Calculated properties

| crystal | case | functional | remark | result |
|---|---|---|---|---|
| Ge(100)-(2×1), with one Br on each dimer atom | etch step (*Ge)GeBr3 + HBr(g) → *GeH + GeBr4(g) (HBr breaking the last Ge-Ge back bond; once the site has reacted with 2 HBr), 1.28 nm² cell | HSE06-D3(BJ)//r2SCAN+rVV10 | includes the strain of a crowded layer; its k-points omit Γ, so the gap may be too wide | computed thin-slab energy gap before the reaction step, taking surface states into account 1.74 eV; energy of the highest occupied state of the initial slab, referenced to vacuum -6.30 eV; energy of the lowest unoccupied state of the initial slab, referenced to vacuum -4.56 eV |
| α-cristobalite SiO2(101) with 4.9 single silanols per nm² | reaction Ge-O-H* + TiCl4 → Ge-O-TiCl3* + HCl (next cycle's ligand exchange; following O-H* + GeCl4 → O-GeCl3* + HCl and then O-GeCl3* + H2O → O-GeCl2(OH)* + HCl and then O-GeCl2(OH)* + H2O → O-GeCl(OH)2* + HCl and then O-GeCl(OH)2* + H2O → O-Ge(OH)3* + HCl; the grafted Ge is bonded to one O of the surface), 1.63 nm² cell | HSE06-D3(BJ)//r2SCAN+rVV10 | - | computed E_LUMO − E_HOMO of the thin slab before the step (surface states counted) 7.56 eV; energy of the slab's highest occupied state with respect to vacuum prior to reaction -8.99 eV; E_LUMO of the slab vs. vacuum (before the step) -1.43 eV; computed band gap of the thin slab at the transition state (surface states included) 4.50 eV; computed thin-slab band gap with surface states for the product surface after any gaseous product has desorbed 5.22 eV; position of the slab's highest filled level on the vacuum scale following the reaction and release of any volatile product -9.16 eV |
| (10-10) face of GaN with no preadsorbed species | etch step (*N)2(*NH)GaBr → the surface without it + GaBr(g) (GaBr leaving; once the site has reacted with 1 HBr), 0.99 nm² cell | r2SCAN+rVV10 | it's only for a move to another site; the saddle covers only part of the step; the saddle may be that of another motion | computed thin-slab band gap including surface states at the transition state 1.62 eV |
| Si2N2O (amorphous, surface groups per nm²: 1.7 NH2, 3.4 OH, 3.4 NH) | etch step (*O)SiF3 + H2O(g) → *OH + SiF3(OH)(g) (H2O breaking the last Si-O back bond; once the site has reacted with 2 HF; the site also has a dative bond to *NH2), at the Si that starts bonded to F at 1.64, F at 1.64, F at 1.67, N at 1.74 and O at 1.77 Å, whose 1.77 Å bond breaks, 1.18 nm² cell | HSE06-D3(BJ)//r2SCAN+rVV10 | its edge-sharing tetrahedra may be unusually reactive; one patch of a glass that a learned potential made; one site of one small amorphous model; other bonds change too; the reference surface relaxed to a lower form; the surface is metastable, as it has a lower form | computed E_LUMO − E_HOMO of the reacted thin slab (surface states counted, any gas product removed) 4.85 eV; highest occupied orbital energy ε_HOMO of the slab relative to E_vac (post-step, any volatile product removed) -5.70 eV; lowest unoccupied energy level of the slab relative to vacuum after the reaction step and removal of any gaseous product -0.85 eV |